Computed values

Task: estimate the r2SCAN meta-GGA result for tin impurity at the (112̄1)[11̄00] symmetric tilt boundary in hexagonal close-packed ruthenium (substituting for Ru on the boundary plane, one solute atom per 0.84 nm²) (remark: this method missed its lab check).
Answer: E_seg vs. substitutional solute in bulk Ru (E_seg < 0: segregation favored) -0.45 eV